First-principles data

At the harmonic transition-state theory on RPBE//rev-vdW-DF2 level, the fragmentation of adsorbed Si₃H₈ into adsorbed SiH₃SiH₂SiH₂ and one hydrogen adatom on the Si-terminated (111) face of C54 TiSi₂ precovered with iodine at an areal density of 5.9 atoms/nm² (simulation cell of 1.36 nm² in the surface plane) (remark: the surface itself rearranges; an adsorbed state may be short-lived; the layer has a lower arrangement that the search missed; the layer rearranges into a higher form than its reference, and a lower one may exist) shows a log10(k_rev/s⁻¹) at 300 °C, per site at unit coverages of 8.7. At the PBEsol on HSE06 geometries level, a Mn–N defect pair (Mn_Ga–Nᵢ) in GaN (charge +1, spin 2, about Cs symmetry, nucleus: Ga with 4 N at 1.94 to 1.96 Å, 3.17 Å from the atom with the most spin, mean of 2 alike) (remark: a state with opposed spins is lower; not HSE06's ground state; the isotropic part lacks core polarization) shows an isotropic hyperfine parameter a(⁶⁹Ga) of 17.6 MHz and a Ga-69 dipolar hyperfine constant A_dip (A∥ = A_iso + 2A_dip) of 1.37 MHz. According to r²SCAN, a Zn atom (bonded to 4 O; 3.56 Å from the defect) at interstitial H (charge -1; as a hydroxyl; nearest metals Zn at 2.4 Å, Zn at 2.4 Å, Zn at 2.6 Å, Zn at 2.8 Å and In at 2.9 Å) in amorphous In-Zn mixed oxide with a molar In-to-Zn ratio of 1:5 (remark: not checked against measurements; a learned potential made the glass; it may ionize in a larger cell; metals trap two of the electrons, and in HSE06 such forms are almost never as stable as charge +1; without the cell's charged background, about 0.2 eV higher per unit of positive charge; with the core hole its sign may differ) has an initial-state ΔBE(Zn 1s) vs. the Zn mean in the defect-free film of 0.12 eV and a defect-induced initial-state shift in the Zn 1s binding energy of the same atom of 0.04 eV. At the B3LYP-D4/C-PCM level, the first transition state (TS1) for breaking the Si-N bond of the Si3N4 model cluster Si(OH)₃-NH₂ with HF in water (no further explicit waters, etchant at 1 mol/L, associative path; at this point: Si-F forms) shows a Si-N bond distance (bond to the leaving group) of 1.834 angstrom, an absolute value of the imaginary frequency of 125 1/cm, a Si···F distance for the bond being formed of 2.470 angstrom and an attack angle relative to the bond to the leaving group of 73 deg. According to r²SCAN, Ce-doped antipolar orthorhombic Pbca HfO₂ with 12.5% of the cation sites occupied by Ce (εxx = εyy = -2% referred to the polar phase's (111) plane, this phase's own lowest-energy orientation, one SQS realization, Hf₂₈Ce₄O₆₄) (remark: not checked against measurements) has a shortest pseudocubic lattice parameter of 5.040 angstrom, a second-longest pseudocubic lattice parameter of 5.093 angstrom and a long-axis lattice parameter of the pseudocubic cell of 5.232 angstrom. According to B3LYP-D4/C-PCM, the first transition state in the aqueous cleavage of the Sn-O bond of Sn(OH)3-OSi(OH)3 (a cluster model of a silicate of Sn) by H3PO4 (3 further explicit waters, etchant at 1 mol/L, a path on which the metal first binds the new group; at this point: Sn-O forms and H transfer) has a Sn-O bond distance (bond to the leaving group) of 1.986 angstrom, an absolute value of the imaginary frequency of 46 1/cm, a Sn···O distance for the bond being formed of 2.954 angstrom and an attack angle relative to the bond to the leaving group of 78 deg. According to GGA-PBEsol, the band of the bend of CH bonded to two C (mixed with the skeletal bend at C bonded to two C and Si; the 7th highest in wavenumber of 8 such; one mode per cell) at the reacting site after the step O-H* + SiPh(OMe)3 → O-SiPh(OMe)2* + MeOH on OH-terminated α-cristobalite SiO₂(101) with 4.9 single Si-OH groups per nm² (lateral cell size 1.6 nm²) (remark: such values missed their lab check in r2SCAN+rVV10; another conformer than in r2SCAN+rVV10; the product may have lower forms) has an ω_harm of 729 1/cm. At the r2SCAN+rVV10//rev-vdW-DF2 level, *CH₃CH(CH₃)OH → *CH₃CH(CH₃)O + *H on PF₃*-precovered Mo(110), 3.6 PF₃* nm⁻² (simulation cell of 1.12 nm² in the surface plane) (remark: the same calculation in rev-vdW-DF2 missed its lab check on clean surfaces' barriers; any barrier to entering the layer is left out) shows a transition-state level on the energy profile, with the gas-phase reactant as zero of -1.12 eV.